- amorphous SiO2 with 4.1 OH per nm², carrying the product of O-H* + Mo(PhEt)2 → O-Mo(PhEt)(PhEt·H)*, reaction Mo(PhEt)(PhEt·H)* + H2 → MoH(PhEt)* + PhEt·H2, lateral cell area 1.45 nm², under 10 Pa of gas: transition-state theory on HSE06-D3(BJ)//r²SCAN+rVV10 (remark: not checked against measurements; a lower path may exist; one patch of a glass that a learned potential made; the precursor's own reaction is doubtful; the slab has a lower form; with estimated vibrations) Arrhenius activation energy of the reaction from the adsorbed state (250 °C) 0.87 eV, log10 of the rate constant of the reaction from the adsorbed state in s⁻¹ (250 °C) 2.9, log10 of the reverse rate constant in s⁻¹ (250 °C) 9.6, log10 of the reaction probability per collision (250 °C) -12.1
- amorphous HfO₂ with 6.7×10¹⁴ OH/cm², reaction C4H10O3P* + H2O → BuPO3H2 + OH* at a full inhibitor layer of butylphosphonic acid (bound by BuPO3H2 + OH* → PC4H10O3* + H2O; 3.3 per nm²), lateral cell area 1.19 nm², under 10 Pa of gas: transition-state theory on r²SCAN+rVV10 (remark: this method missed its lab check on layers' densities and losses; includes a rearrangement of the surface; one patch of a glass that a learned potential made; the saddle may be that of another motion) Arrhenius activation energy of the reaction from the adsorbed state (250 °C) 0.90 eV, log10 of the prefactor of the reaction from the adsorbed state in s⁻¹ (250 °C) 14.0, log10 of the rate constant of the reaction from the adsorbed state in s⁻¹ (250 °C) 5.3
- bare (100) face of TiN, reaction Mo(cht)(CO)3 → Mo(cht)(CO)2* + CO* (Mo(cht)(CO)3 = tricarbonyl(cycloheptatriene)molybdenum) at a full inhibitor layer of acetic acid (bound by AcOH → C2H3O2* + ½ H2; 5.6 per nm²), less one molecule per cell,, lateral cell area 1.78 nm², under 10 Pa of gas: transition-state theory on optB88-vdW//r²SCAN+rVV10 (remark: not checked against measurements; a higher saddle may lie on the way; from a constrained structure, not a true saddle; its electronic state is in doubt; with estimated vibrations) Arrhenius activation energy of the reaction from the adsorbed state (250 °C) 1.04 eV, log10 of the rate constant of the reaction from the adsorbed state in s⁻¹ (250 °C) 3.0, log10 of the reverse rate constant in s⁻¹ (250 °C) 11.6, log10 of the forward rate per site in s⁻¹, ignoring the reverse reaction (250 °C) -0.7
- amorphous Si₃N₄ surface with 4.3 NH₂ nm⁻² and 4.3 NH nm⁻², reaction N-H* + MoO2Cl2 → N-MoO2Cl* + HCl at a full inhibitor layer of butanoic acid (bound by nPrCOOH + NH2* → C4H7O2* + NH3; 4.3 per nm²), lateral cell area 1.16 nm², under 10 Pa of gas: transition-state theory on HSE06-D3(BJ)//r²SCAN+rVV10 (remark: not checked against measurements; its edge-sharing tetrahedra may be unusually reactive; one patch of a glass that a learned potential made; the slab has a lower form; with estimated vibrations) Arrhenius activation energy of the reaction from the adsorbed state (400 °C) 1.56 eV, log10 of the rate constant of the reaction from the adsorbed state in s⁻¹ (400 °C) 1.5, log10 of the reverse rate constant in s⁻¹ (400 °C) 7.3, Arrhenius activation energy of desorption of the gaseous product (400 °C) 0.43 eV, log10 of the rate constant of desorption of the gaseous product in s⁻¹ (400 °C) 12.0, log10 of the reaction probability per collision (400 °C) -7.5
- clean Ru(0001), reaction MoCl5 → MoCl5* (between the inhibitors) at a full inhibitor layer of butanethiol (bound by BuSH → C4H9S* + ½ H2; 5.7 per nm²), less one molecule per cell,, lateral cell area 1.57 nm², under 10 Pa of gas: transition-state theory on rev-vdW-DF2//r²SCAN+rVV10 (remark: not checked against measurements; from a constrained structure, not a true saddle; the adsorbed precursor is ionized, so this holds only at about one per cell; the inhibitors move aside, over an unknown barrier; the top may be a constrained point on the way into the layer; with estimated vibrations) Arrhenius activation energy of the reaction from the adsorbed state (400 °C) 0.49 eV, log10 of the rate constant of the reaction from the adsorbed state in s⁻¹ (400 °C) 8.5
- clean W(110), reaction MoCl5 → MoCl4* + Cl* at a full inhibitor layer of p-toluidine (bound by toluidine → C7H8N* + ½ H2; 2.0 per nm²), less one molecule per cell,, lateral cell area 1.48 nm², under 10 Pa of gas: transition-state theory on optB88-vdW//r²SCAN+rVV10 (remark: not checked against measurements; from a constrained structure, not a true saddle; with estimated vibrations) Arrhenius activation energy of the reaction from the adsorbed state (400 °C) 0.20 eV, log10 of the rate constant of the reaction from the adsorbed state in s⁻¹ (400 °C) 11.7, log10 of the forward rate per site in s⁻¹, ignoring the reverse reaction (400 °C) 4.1
- amorphous Al₂O₃ with 7.2×10¹⁴ OH/cm², reaction [C2F3O2]* + Mo(CO)6 → [C2F3O2]Mo(CO)5* + CO at a full inhibitor layer of CF3COOH (bound by CF3COOH + OH* → C2O2F3* + H2O; 3.6 per nm²), less one molecule per cell,, lateral cell area 1.11 nm², under 10 Pa of gas: transition-state theory on ωB97M-V//r²SCAN+rVV10 (remark: not checked against measurements; one patch of a glass that a learned potential made; the slab has a lower form; with estimated vibrations) Arrhenius activation energy of the reaction from the adsorbed state (250 °C) 1.49 eV, log10 of the rate constant of the reaction from the adsorbed state in s⁻¹ (250 °C) -1.3, log10 of the reverse rate constant in s⁻¹ (250 °C) 11.6, log10 of the reaction probability per collision (250 °C) -7.8